At the DFT (PBEsol) level, YSO (Cmce) shows a V/N of 16.1 Å^3/atom. According to DFT (LDA), K₂NaPO₄ (I-4) has a conduction-band effective mass of 0.49 m_e. At the SOGGA11 level, SrBeSbH (P3m1) (uniaxial strain ∥ [0001]: +1.5%) shows a strain energy per atom of 0.852 meV atom⁻¹ and a σ_uniaxial (tensile > 0) of 0.966 GPa. According to hybrid DFT (HSE06), ordered Hg₀.₂Zn₀.₈Te (R3m) (uniaxial strain ∥ [1-100]: +3%) has a calculated minimum vertical band gap of 1.157 eV, a strain energy per atom of 4.873 meV atom⁻¹ and a σ_uniaxial (tensile > 0) of 1.737 GPa. At the hybrid DFT (HSE06) level, Hf₂N₂Se (P6₃/mmc) (+0.75% equibiaxial strain in (0001)) shows a calculated minimum vertical band gap of 2.752 eV, a strain energy per atom of 1.875 meV atom⁻¹ and an average in-plane stress (tensile positive) of 2.654 GPa. At the DFT (r2SCAN) level, Ge₂CdS₂Te (P3m1) shows an elastic constant C44 of -10.34 GPa. According to DFT (LDA), Al₅N₄Sb (I-4m2) has a calculated Eg of 0.00 eV. According to DFT (PBEsol), ordered K₂RbAu₂Br₀.₅Cl₀.₅ (I-4m2) has a highest Γ-point phonon frequency of the simulation cell of 144.0 1/cm and a mixing enthalpy with respect to I4/mmm Rb₆Au₄BrCl and I4/mmm K₆Au₄BrCl of 1.333 meV atom⁻¹. According to r2SCAN+SOC, YVN₂ (R-3m) (lattice parameters set to YTaN₂ values) has an electronic density of states near the Fermi level (within about 0.2 eV) of 0.573 states/eV per atom and a mean Fermi velocity ⟨vF⟩ of 2.569 10⁵ m/s. According to DFT (PBEsol), MoPt₂Ag (P4/mmm) has a compression modulus of 224 GPa. According to rev-vdW-DF2, Sc2AlN3 (P-3m1) has a compression modulus of 215 GPa. According to r2SCAN+rVV10, La₂Zn₃NiAl₂ (P3m1) has an electronic density of states near the Fermi level (within about 0.2 eV) of 0.615 states/eV per atom. At the rVV10 level, WMo₂S₅Se (P3m1) (remark: without LO-TO splitting) shows a highest optical phonon frequency at Γ of 440 1/cm. At the DFT (PBEsol) level, ordered Mg₀.₅Hg₀.₅Te (I-42d) shows a ΘD (elastic) of 151.1 K. At the optB88-vdW level, SiSbSe₃ (R-3) shows a conduction-band effective mass of 0.13 m_e. According to DFT (r2SCAN), Ga₇P₄Sb₃ (R3m) (lattice parameters set to Ga₇P₄As₃ values) has a calculated minimum vertical band gap of 0.149 eV. According to PET-OMAD-S (machine-learned potential), LiO₈ (C2) has a V/N of 10.7 Å^3/atom. According to DFT (r2SCAN), ordered CaGa₂Se₂.₅S₁.₅ (P1) has a direction-averaged optical dielectric constant of 5.791 and a mean long-wavelength refractive index of 2.406. At the DFT (r2SCAN) level, Rb2Li2ThO4 (C2/m) (+2.25% biaxial strain in the (010) plane, other dimensions held) (remark: without LO-TO splitting) shows a highest optical phonon frequency at Γ of 555 1/cm. According to PET-OMat-S (machine-learned potential), V₄FeNi (P4/mmm) has a V/N of 12.5 Å^3/atom. According to DFT (r2SCAN), L21 NbRu₂Al (uniaxial strain ∥ [001]: +1.6%) has a density ρ of 9.106 g/cm3, an average nearest-neighbor distance ⟨dNN⟩ of 2.672 Å, a shortest Ru–X distance (X in the first shell) of 2.672 Å, a first-shell Ru bond distance (max.) of 2.672 Å and an average lateral strain of -0.405 %. At the optB88-vdW level, ordered Sc₀.₄Ga₀.₄Al₀.₂N (R3m) shows a V/N of 10.1 Å^3/atom. At the DFT (PBEsol) level, Mn5Al (P4/mmm) shows a formation energy from the elements of -0.09 eV/atom. According to sX-LDA, Na3TaSe4 (I-42m) (at 3 GPa) has a calculated minimum vertical band gap of 2.950 eV.